Calculated properties

Q: What does r2SCAN give for Pca2₁ HfO₂ with 6.25% Lu on cation sites, compensated by vacancies on 1.56% of O sites ((111) film at +2% biaxial strain, one quasi-random Hf30Lu2O63 cell) (remark: not checked against measurements)?
A: The tr(ε^S)/3 (static, relative) is 24.7, the low-frequency dielectric constant along the growth direction at constant strain is 22.6, the direction-averaged optical permittivity is 4.63, the static relative permittivity εr along the long axis a at constant strain is 20.3, the static relative permittivity εr along the b axis at constant strain is 26.3 and the κ along the polar axis c (static, fixed strain) is 27.6.

Task: estimate the HSE06 result for Pca2₁ Hf₀.₂₅Zr₀.₇₅O₂ with 12.5% La on cation sites, compensated by vacancies on 3.12% of O sites (stress-free, one quasi-random Zr21Hf7La4O62 cell) (remark: the polar phase is strongly distorted).
Answer: tr(ε^S)/3 (static, relative) 28.4, static relative permittivity εr along the long axis a at constant strain 23.1, static relative permittivity εr along the b axis at constant strain 29.6 and κ along the polar axis c (static, fixed strain) 32.5

Q: What does r²SCAN+rVV10 give for tetragonal P42/nmc Hf₀.₅Zr₀.₅O₂ with Sr and W substituting 6.25% and 6.25% of the cations, respectively (stress-free, one quasi-random Hf14Zr14Sr2W2O64 cell) (remark: this method missed its lab check; the tetragonal cell is distorted, and is tetragonal only on average; functionals disagree widely)?
A: The tr(ε^S)/3 (static, relative) is 41.5, the lowest principal static dielectric constant at constant strain is 21.6, the intermediate principal value of the clamped static dielectric tensor is 45.8 and the largest eigenvalue of the static dielectric tensor at fixed strain is 57.1.

Task: estimate the LDA result for Ca,Nb-codoped polar orthorhombic HfO₂ (Pca2₁) with 6.25% Ca and 12.5% Nb on the cation sites (stress-free, one quasi-random Hf26Nb4Ca2O64 cell) (remark: linear only in small fields).
Answer: tr(ε^S)/3 (static, relative) 23.9, static relative permittivity εr along the long axis a at constant strain 20.8, static relative permittivity εr along the b axis at constant strain 27.8 and κ along the polar axis c (static, fixed strain) 23.0

Q: What does HSE06 give for tetragonal P42/nmc Hf₀.₅Zr₀.₅O₂ with Sr and W substituting 3.12% and 3.12% of the cations, respectively (stress-free, one quasi-random Hf15Zr15SrWO64 cell) (remark: the same calculation in r2SCAN+rVV10 missed its lab check; the tetragonal cell is distorted, and is tetragonal only on average; linear only in small fields)?
A: The tr(ε^S)/3 (static, relative) is 44.7, the lowest principal static dielectric constant at constant strain is 20.3, the intermediate principal value of the clamped static dielectric tensor is 46.2 and the largest eigenvalue of the static dielectric tensor at fixed strain is 67.6.

Task: estimate the r²SCAN+rVV10 with PBEsol's Born charges and ε∞ result for RP-structured Ba₄Zr₃O₁₀ ((001) film at -2% biaxial strain, space group Cmce, the ideal Ruddlesden-Popper cell's axes a ≤ b, single domain at 0 K and fixed strain) (remark: not checked against measurements; the Ruddlesden-Popper cell can't hold tilts that may lower it).
Answer: average total (electronic + ionic) dielectric constant 31.4, static relative permittivity along the film normal 30.5, static dielectric tensor component εaa 31.9, static relative permittivity along the b axis 31.9 and zero-frequency relative permittivity for E ∥ c 30.5

Q: What does r²SCAN+rVV10 with PBEsol's Born charges and ε∞ give for rutile TiO2 with 1 In for Ti and 1 Cl for O in 16 formula units (lowest arrangement found, stress-free, space group Cm, the ideal rutile cell's axes a ≤ b, single domain at 0 K and fixed strain) (remark: this method missed its lab check; the rutile cell can't hold a distortion that may lower it; a very soft mode makes the permittivity uncertain along one axis; the cell is polar, so this may be a frozen ferroelectric's response; undoped rutile TiO2 comes out much too soft)?
A: The average total (electronic + ionic) dielectric constant is 187, the static dielectric tensor component εaa is 88.5, the static relative permittivity along the b axis is 83.7 and the zero-frequency relative permittivity for E ∥ c is 389.

Task: estimate the r²SCAN+rVV10 result for La- and F-doped o-HfO₂ (Pca2₁), La on 12.5% of cation sites and F on 6.25% of anion sites (stress-free, one quasi-random Hf28La4O60F4 cell).
Answer: tr(ε^S)/3 (static, relative) 22.0, static relative permittivity εr along the long axis a at constant strain 20.0, static relative permittivity εr along the b axis at constant strain 22.8 and κ along the polar axis c (static, fixed strain) 23.3

Q: What does LDA give for anatase TiO₂ co-doped with 1 Mg and 2 Sb on Ti sites per 16 formula units (lowest arrangement found, stress-free, space group C2, the ideal anatase cell's axes a ≤ b, single domain at 0 K and fixed strain) (remark: the same calculation in r2SCAN+rVV10 missed its lab check)?
A: The average total (electronic + ionic) dielectric constant is 34.6, the static dielectric tensor component εaa is 41.0, the static relative permittivity along the b axis is 41.0 and the zero-frequency relative permittivity for E ∥ c is 21.9.

Q: What does HSE06 give for monoclinic (P21/c) ZrO2 with Ca on 3.12% of the cation sites and W on 3.12% of the cation sites (stress-free, one quasi-random Zr30CaWO64 cell)?
A: The tr(ε^S)/3 (static, relative) is 19.9, the lowest principal static dielectric constant at constant strain is 16.5, the intermediate principal value of the clamped static dielectric tensor is 20.7 and the largest eigenvalue of the static dielectric tensor at fixed strain is 22.5.

Task: estimate the PBEsol result for m-phase HfO₂ (P21/c) containing barium at 3.12% and tantalum at 6.25% of all cations (stress-free, one quasi-random Hf29Ta2BaO64 cell).
Answer: tr(ε^S)/3 (static, relative) 19.5, lowest principal static dielectric constant at constant strain 15.7, intermediate principal value of the clamped static dielectric tensor 20.5 and largest eigenvalue of the static dielectric tensor at fixed strain 22.4

Q: What does LDA give for BaZrO₃ perovskite (1 W_Zr + 1 Ba vacancy per 8 f.u.) (lowest arrangement found, stress-free, space group R3m, pseudocubic axes a ≤ b ≤ c, single domain at 0 K and fixed strain) (remark: the same calculation in r2SCAN+rVV10 missed its lab check)?
A: The average total (electronic + ionic) dielectric constant is 44.1, the static dielectric tensor component εaa is 44.1, the static relative permittivity along the b axis is 44.1 and the zero-frequency relative permittivity for E ∥ c is 44.1.

Q: What does LDA give for tetragonal P42/nmc Hf₀.₅Zr₀.₅O₂ with Y and V substituting 9.38% and 9.38% of the cations, respectively (stress-free, one quasi-random Hf13Zr13Y3V3O64 cell) (remark: the same calculation in r2SCAN+rVV10 missed its lab check)?
A: The tr(ε^S)/3 (static, relative) is 37.6, the lowest principal static dielectric constant at constant strain is 25.2, the intermediate principal value of the clamped static dielectric tensor is 37.5 and the largest eigenvalue of the static dielectric tensor at fixed strain is 50.2.

Q: What does r2SCAN give for Ge,Sn-codoped polar orthorhombic ZrO₂ (Pca2₁) with 6.25% Ge and 6.25% Sn on the cation sites (stress-free, one quasi-random Zr28Ge2Sn2O64 cell) (remark: the polar phase is strongly distorted)?
A: The tr(ε^S)/3 (static, relative) is 30.8, the static relative permittivity εr along the long axis a at constant strain is 19.8, the static relative permittivity εr along the b axis at constant strain is 31.8 and the κ along the polar axis c (static, fixed strain) is 40.8.

Task: estimate the LDA result for Pca2₁ ZrO₂ with 6.25% Ho on cation sites, compensated by vacancies on 1.56% of O sites (stress-free, one quasi-random Zr30Ho2O63 cell).
Answer: tr(ε^S)/3 (static, relative) 25.0, static relative permittivity εr along the long axis a at constant strain 21.0, static relative permittivity εr along the b axis at constant strain 26.3 and κ along the polar axis c (static, fixed strain) 27.6

Q: What does PBEsol give for m-phase Hf₀.₅Zr₀.₅O₂ (P21/c) containing scandium at 12.5% and molybdenum at 6.25% of all cations (stress-free, one quasi-random Hf13Zr13Sc4Mo2O64 cell)?
A: The tr(ε^S)/3 (static, relative) is 21.1, the lowest principal static dielectric constant at constant strain is 16.9, the intermediate principal value of the clamped static dielectric tensor is 21.9 and the largest eigenvalue of the static dielectric tensor at fixed strain is 24.4.

Task: estimate the LDA result for tetragonal P42/nmc Hf₀.₅Zr₀.₅O₂ with Ca and Ta substituting 3.12% and 6.25% of the cations, respectively (stress-free, one quasi-random Zr15Hf14Ta2CaO64 cell) (remark: the same calculation in r2SCAN+rVV10 missed its lab check; the tetragonal cell is distorted, and is tetragonal only on average).
Answer: tr(ε^S)/3 (static, relative) 39.5, lowest principal static dielectric constant at constant strain 24.4, intermediate principal value of the clamped static dielectric tensor 43.7 and largest eigenvalue of the static dielectric tensor at fixed strain 50.4

Q: What does HSE06 give for Mg-doped m-HfO₂ (space group P21/c), 3.12 cat.% Mg, with 1.56% compensating and 1.56% uncompensated vacancies on the O sites (stress-free, one quasi-random Hf31MgO62 cell) (remark: not checked against measurements)?
A: The tr(ε^S)/3 (static, relative) is 16.8, the direction-averaged optical permittivity is 4.34, the lowest principal static dielectric constant at constant strain is 14.3, the intermediate principal value of the clamped static dielectric tensor is 17.3 and the largest eigenvalue of the static dielectric tensor at fixed strain is 18.7.

Task: estimate the r2SCAN result for tetragonal P42/nmc ZrO₂ with Si and Sn substituting 3.12% and 3.12% of the cations, respectively (stress-free, one quasi-random Zr30SiSnO64 cell) (remark: the same calculation in r2SCAN+rVV10 missed its lab check).
Answer: tr(ε^S)/3 (static, relative) 51.0, lowest principal static dielectric constant at constant strain 18.8, intermediate principal value of the clamped static dielectric tensor 64.6 and largest eigenvalue of the static dielectric tensor at fixed strain 69.7

Q: What does PBEsol give for Ba,W-codoped polar orthorhombic HfO₂ (Pca2₁) with 6.25% Ba and 6.25% W on the cation sites (stress-free, one quasi-random Hf28Ba2W2O64 cell)?
A: The tr(ε^S)/3 (static, relative) is 27.2, the static relative permittivity εr along the long axis a at constant strain is 23.3, the static relative permittivity εr along the b axis at constant strain is 31.4 and the κ along the polar axis c (static, fixed strain) is 27.0.

Q: What does r2SCAN give for Ba-doped m-Hf₀.₅Zr₀.₅O₂ (P21/c), 6.25 cat% Ba, with 3.12% compensating O vacancies (clamped to the polar phase's (001) plane at 0% biaxial strain, in its own lowest orientation, one quasi-random Hf15Zr15Ba2O62 cell) (remark: not checked against measurements)?
A: The tr(ε^S)/3 (static, relative) is 19.6, the static ε^S33 in the film frame, long axis along the normal and twofold axis in the plane is 17.0, the direction-averaged optical permittivity is 4.69, the lowest principal static dielectric constant at constant strain is 16.3, the intermediate principal value of the clamped static dielectric tensor is 20.8 and the largest eigenvalue of the static dielectric tensor at fixed strain is 21.6.

Task: estimate the LDA result for (K,Ta)-substituted perovskite BaTiO₃ with 1 K_Ba and 1 Ta_Ti in a 8-f.u. cell (one quasi-random cell, stress-free, space group Cm, pseudocubic axes a ≤ b ≤ c, single domain at 0 K and fixed strain) (remark: the same calculation in r2SCAN+rVV10 missed its lab check; the cell is polar, so this may be a frozen ferroelectric's response).
Answer: average total (electronic + ionic) dielectric constant 69.4, static dielectric tensor component εaa 71.4, static relative permittivity along the b axis 71.4 and zero-frequency relative permittivity for E ∥ c 65.3

Task: estimate the r²SCAN+rVV10 result for Sr-doped m-ZrO₂ (space group P21/c), 3.12 cat.% Sr, with 1.56% compensating and 1.56% uncompensated vacancies on the O sites (stress-free, one quasi-random Zr31SrO62 cell) (remark: not checked against measurements).
Answer: tr(ε^S)/3 (static, relative) 20.0, direction-averaged optical permittivity 5.07, lowest principal static dielectric constant at constant strain 16.3, intermediate principal value of the clamped static dielectric tensor 21.1 and largest eigenvalue of the static dielectric tensor at fixed strain 22.5